DFT results

Crystal & Symmetry & Theory & Zn–O nearest-neighbor distance [Å] & Mn–O nearest-neighbor distance [Å] \\
\hline
Zn4MnO5 & Cm & r²SCAN+U & 1.96 & 2.03 \\